Simulation summary

When V₃Se₄ in C2/m, monoclinic is calculated with hybrid DFT (HSE06) (remark: not the ground state), the magnetic moment is 0.29 μB per atom.